Simulation summary

According to rev-vdW-DF2, CH3C(O)CHCCH2 adsorbed on the Al/Ru-terminated RuAl(110) surface has a nearest surface Ru distance from adsorbate C of 2.07 angstrom, a nearest surface Al distance from adsorbate O of 1.88 angstrom, a nearest surface Ru distance from adsorbate O of 2.38 angstrom, a r_max(C–C), adsorbate-internal bonds of 1.49 angstrom and a carbon–oxygen bond length in the adsorbate of 1.33 angstrom.
At the rev-vdW-DF2 level, HCHO adsorbed on Ru(0001) precovered with 1.9 (MeCp) per nm² (1.59 nm² cell) shows a nearest surface Ru distance from adsorbate C of 2.29 angstrom, a nearest surface Ru distance from adsorbate O of 2.06 angstrom, a max. C-H bond length (adsorbate) of 1.16 angstrom and a carbon–oxygen bond length in the adsorbate of 1.34 angstrom.